HSE run on MgPb₅SSe₅ (space group P2/m, no. 10), biaxially strained by +4.5% in the (001) plane finished: calculated band gap E_g = 0.68 eV
PET-MAD-S 1.6 (machine-learned potential) run on HfMo₂N₂ (space group Immm, no. 71) finished: min. optical phonon freq. at Γ (imag. as negative) = 129.9 cm^-1
r²SCAN run on In₂AlP₂As (space group P3m1, no. 156), under biaxial strain of -4.5% in the (0001) plane, other dimensions fixed finished: avg. NN distance r_NN = 2.405 angstrom, shortest In–neighbor distance in the first coordination shell = 2.464 angstrom, longest In–neighbour distance in the first coordination sphere = 2.581 angstrom
evGW0@r2SCAN run on chalcopyrite copper indium sulfide, under biaxial strain of +3% in the (001) plane, other dimensions fixed finished: calculated band gap E_g = 0.32 eV; vs lab value: unstrained CuInS2 (chalcopyrite, I-42d): band gap 1.5 eV
DFT-LDA run on LuInTa₂O₈ (space group Cm, no. 8) (remark: doubtful) finished: electron effective mass m* = 0.81 m0
TASK run on MgB₂GeO₆ (space group R3̄, no. 148) finished: electron effective mass m* = 1.04 m0
SCAN run on MoRhCu₂ (space group P4/mmm, no. 123), same cell size and shape as TiRhCu₂ finished: calculated band gap E_g = 0.00 eV
r²SCAN run on CaCu5-type SrPt₅ finished: formation energy from the elements = -0.60 eV atom⁻¹
SevenNet-0 (machine-learned potential) run on TaS₂F (space group Imma, no. 74) finished: mean atomic volume = 23.7 A^3/atom
MACE-MPA-0 (machine-learned potential) run on V₂MoCr (space group Fm3̄m, no. 225), +1.5% [110] uniaxial strain, lateral dimensions fixed (remark: without LO-TO splitting) finished: ω_max(Γ) = 257 cm^-1
PBE0 run on CaMg₅Se₆ (space group C2/m, no. 12), biaxially strained by -1% in the (100) plane finished: calculated smallest direct gap = 4.091 eV
GFN1-xTB (tight binding) run on GeSi₂ (space group I4̄m2, no. 119), under biaxial strain of -3% in the (001) plane, other dimensions fixed finished: strain-induced change in total energy = 25.46 meV per atom, average in-plane normal stress (+ tensile, − compressive) = -6.455 GPa